With HSE06 hybrid DFT, we obtain for a tin atom occupying an antimony lattice site (Sn_Sb) (site 3 of 3) in Ga7As2Sb5 (I-4m2) (1 in 10) a theoretical widest gap near the Fermi level of 0.365 eV and a theoretical gap between filled and empty levels of 0.000 eV.

In experiments on undoped Ca2Nb2O7 (phase not stated), the band gap is 4.3 eV (powder). With r2SCAN0, we obtain for Ru substituting for Ca in Ca2Nb2O7 (Fd-3m) (1 in 8) a theoretical widest gap near the Fermi level of 2.385 eV, a theoretical gap between filled and empty levels of 2.385 eV, a net spin moment of the cell of 4 μB and a largest spin moment on one atom of 2.699 μB.

With HSE06 hybrid DFT, we obtain for a lead atom occupying an indium lattice site (Pb_In) in InGa2N3 (Pmn21) (1 in 4) (remark: doubtful: the moment doesn't fit the electron count, so bands are partly filled on this k-mesh) a theoretical widest gap near the Fermi level of 0.374 eV, a theoretical gap between filled and empty levels of 0.000 eV, a net spin moment of the cell of 0.889 μB and a largest spin moment on one atom of 0.185 μB.

Calculations on a neutral phosphorus vacancy (V_P) (site 1 of 4) in In7GaP4As4 (R3m) (48-atom cell) with HISS yield a theoretical widest gap near the Fermi level of 0.371 eV, a theoretical gap between filled and empty levels of 0.000 eV and a largest spin moment on one atom of 0.100 μB.

In experiments on undoped MoTe2 (P63/mmc), the band gap is 1.0 eV (single crystal, resistivity versus temperature). Calculations on a hafnium atom occupying a molybdenum lattice site (Hf_Mo) in hexagonal MoTe2 (1 in 8) with HSE06 hybrid DFT yield a theoretical widest gap near the Fermi level of 0.314 eV.

Calculations on In2GeSiO7 (Cm) with r2SCAN+D3(BJ)-ATM+SOC yield a theoretical widest gap near the Fermi level of 3.229 eV and a theoretical gap between filled and empty levels of 3.229 eV.

Calculations on a silicon atom occupying a germanium lattice site (Si_Ge) in Bi2Ge3O9 (P63/m) (1 in 6) with r2SCAN+D3(BJ) yield a theoretical widest gap near the Fermi level of 3.775 eV and a theoretical gap between filled and empty levels of 3.775 eV.

Calculations on a molybdenum atom occupying a silicon lattice site (Mo_Si) in tetragonal SiS2 (1 in 8) with HSE06 hybrid DFT yield a theoretical widest gap near the Fermi level of 1.419 eV and a theoretical gap between filled and empty levels of 1.189 eV.

Calculations on a mercury atom occupying a silver lattice site (Hg_Ag) in AgC4N3 (Ima2) (1 in 4) with BEEF-vdW (remark: doubtful: it relaxed to a cell whose proportions differ from the given one's by over 8%) yield a theoretical widest gap near the Fermi level of 2.682 eV and a theoretical gap between filled and empty levels of 0.000 eV.

Calculations on a neutral copper vacancy (V_Cu) in CsCuC2 (P42/mmc) (32-atom cell) with N12-SX yield a theoretical widest gap near the Fermi level of 2.170 eV, a theoretical gap between filled and empty levels of 0.467 eV and a net spin moment of the cell of 1 μB.

Calculations on Ga2AlPSb2 (I-4m2) with r2SCAN+SOC yield a theoretical widest gap near the Fermi level of 0.598 eV and a theoretical gap between filled and empty levels of 0.598 eV.

With DD-RSH-CAM, we obtain for a neutral antimony vacancy (V_Sb) in GaBPSb (P3m1) (36-atom cell) (remark: doubtful) a theoretical widest gap near the Fermi level of 0.539 eV and a theoretical gap between filled and empty levels of 0.539 eV.

Calculations on CeFe4B4 (P42/n) with HSE06 hybrid DFT yield a theoretical widest gap near the Fermi level of 0.658 eV and a theoretical gap between filled and empty levels of 0.658 eV.

As measured, TaNO (P21/c) has a band gap of 2.4 eV (powder, metal-loaded photocatalyst). Calculations on β-TaNO (P21/c) with r2SCAN meta-GGA yield a theoretical widest gap near the Fermi level of 2.320 eV and a theoretical gap between filled and empty levels of 2.320 eV.

Calculations on a ruthenium atom occupying a silicon lattice site (Ru_Si) in orthorhombic BeSiN2 (1 in 16) with HSE06 hybrid DFT yield a theoretical widest gap near the Fermi level of 2.901 eV and a theoretical gap between filled and empty levels of 2.901 eV.

With SOGGA, we obtain for a neutral cesium vacancy (V_Cs) in CsRbHgSn (Amm2) (32-atom cell) (remark: doubtful: the moment doesn't fit the electron count, so bands are partly filled on this k-mesh) a theoretical widest gap near the Fermi level of 0.254 eV and a theoretical gap between filled and empty levels of 0.000 eV.